First-principles data

YNbO3 (space group P1) by r2SCAN meta-GGA → atomic volume 13 Å³ per atom
CrScBa$_{2}$N$_{4}$ (space group P-1, triclinic) by r2SCAN meta-GGA → atomic volume 17 Å³ per atom
Mo$_{2}$BeO$_{4}$ (space group Ima2, orthorhombic) by r2SCAN+U → atomic volume 10 Å³ per atom
MgScN (space group P4/nmm) by r2SCAN meta-GGA → atomic volume 15 Å³ per atom
ScAg$_{3}$GeO$_{5}$ (space group P-1, triclinic) by r2SCAN meta-GGA → atomic volume 13 Å³ per atom
Sc$_{2}$SeS$_{2}$ (space group C2/m, monoclinic) by r2SCAN+rVV10 → atomic volume 22 Å³ per atom
InCr$_{2}$Nb$_{3}$ (space group P-1, triclinic) by r2SCAN meta-GGA → atomic volume 17 Å³ per atom
W$_{2}$Ti$_{3}$B$_{4}$C$_{3}$ (space group P-6m2, hexagonal) by r2SCAN meta-GGA → atomic volume 9 Å³ per atom
CaSe (space group F-43m), no spin by r2SCAN+rVV10 → atomic volume 35 Å³ per atom
ZrMoO5 (space group Pnma) by r2SCAN+rVV10 → atomic volume 19 Å³ per atom
ScMnN$_{2}$ (space group P4/nmm, tetragonal) by r2SCAN meta-GGA → atomic volume 10 Å³ per atom
TaYN (space group Cmcm, orthorhombic) by r2SCAN meta-GGA → atomic volume 16 Å³ per atom
Rh$_{2}$GeS$_{5}$ (space group P-1, triclinic) by r2SCAN+rVV10 → atomic volume 18 Å³ per atom
titanium(IV) carbonate (space group P2$_{1}$/c, monoclinic) by r2SCAN+rVV10 → atomic volume 11 Å³ per atom
VCoY$_{2}$N$_{4}$ (space group P2$_{1}$/m, monoclinic) by r2SCAN meta-GGA → atomic volume 14 Å³ per atom
Cr$_{6}$GaLi$_{7}$O$_{14}$ (space group R-3, rhombohedral) by r2SCAN+U → atomic volume 9 Å³ per atom
Mg2Cr3VS8 (space group R-3m) by r2SCAN meta-GGA → atomic volume 19 Å³ per atom
V$_{3}$NaO$_{5}$ (space group Cmcm, orthorhombic) by r2SCAN meta-GGA → atomic volume 10 Å³ per atom
Ag$_{2}$VAs$_{2}$ (space group P-4m2, tetragonal) by r2SCAN+rVV10 → atomic volume 20 Å³ per atom
Hf$_{2}$ZnO$_{5}$ (space group Cmc2$_{1}$, orthorhombic) by r2SCAN meta-GGA → atomic volume 11 Å³ per atom
SnSrO (space group P2$_{1}$/m, monoclinic) by r2SCAN meta-GGA → atomic volume 24 Å³ per atom
molybdenum pentoxide (space group P-1, triclinic) by r2SCAN+U → atomic volume 15 Å³ per atom
SnMn$_{2}$SiO$_{6}$ (space group I4$_{1}$/acd, tetragonal) by r2SCAN+U+rVV10 → atomic volume 11 Å³ per atom
MnCu4Sn (space group F-43m) by r2SCAN meta-GGA → atomic volume 14 Å³ per atom
Ta$_{2}$ZnN$_{4}$ (space group P4$_{1}$2$_{1}$2, tetragonal) by r2SCAN meta-GGA → atomic volume 12 Å³ per atom
Sn$_{5}$ZnSr (space group Cmc2$_{1}$, orthorhombic) by r2SCAN meta-GGA → atomic volume 31 Å³ per atom
SrIn2GeO6 (space group Cmc21) by r2SCAN meta-GGA → atomic volume 14 Å³ per atom
NiB$_{8}$ (space group P-1, triclinic) by r2SCAN meta-GGA → atomic volume 7 Å³ per atom
W$_{2}$Cr$_{2}$NaOF$_{11}$ (space group C2, monoclinic) by r2SCAN+U → atomic volume 14 Å³ per atom
Zr$_{6}$Si (space group C2/m, monoclinic) by r2SCAN meta-GGA → atomic volume 22 Å³ per atom
LaAsS (space group Pnma, orthorhombic) by r2SCAN+rVV10 → atomic volume 24 Å³ per atom
KLi2BaNb2As4 (space group P-4m2) by r2SCAN meta-GGA → atomic volume 24 Å³ per atom